tetragonal TiIrO4 (space group No. 109) was studied in MS-PBEl, where its average volume per atom equals 10.8 Å3/atom.
monoclinic ZnCdV2O7 (space group No. 5) was studied in PET-OMAD-S (machine-learned potential), where its bulk modulus K equals 99 GPa.
pyrite-type palladium diselenide was studied in N12, where its N(E) within ~0.4 eV of E_F equals 0.563 states/eV per atom.
Within LDA, a neutral Ga vacancy (site 4 of 6) in InGa6AlP8 (space group P1) (32-atom cell, from the pure elements) (remark: doubtful: it includes the strain energy of another functional's geometry) is found to have a defect formation enthalpy ΔH_f of 2.95 eV.